First-principles data

V_O + H near the interface of m-HfO2(001) on amorphous SiO2, 6.2 Å into the amorphous SiO2 from interface 1
functional: DFT-HSE06
remark: one site in one model
net spin moment (charge state +1): 0.00 μB
length of the H atom's shortest bond, to Si (charge state +1): 1.448 Å
intrinsic atomic orbital (IAO) charge of the H atom (charge state +1): -0.19 e

O interstitial near the SiO2/4H-SiC(11-20) interface, 1.7 Å into the amorphous SiO2 from interface 1, bonded to 1 O + 1 Si at charge 0, bonded to 2 Si at charge -2
functional: DFT-HSE06
remark: one site in one model; its rebonding leaves an atom further out short of a bond; its depth differs with its charge
net spin moment (charge state -1): 1 μB
length of the O atom's shortest bond, to Si (charge state -1): 1.596 Å
intrinsic atomic orbital (IAO) charge of the O atom (charge state -1): -0.92 e
largest Hirshfeld spin of one atom, on C (charge state -1): 0.59 μB